Calculated properties

InGaZnO4 quenched into the amorphous state at 270 K ps⁻¹, Ga atom (bonded to 4 O at 1.83 to 1.87 Å), quenched sample no. 7, free of defects; HSE06 on r2SCAN geometries (remark: such values missed their lab check; a learned potential made the glass); C_Q (e²qQ/h) of ⁷¹Ga -9.3 MHz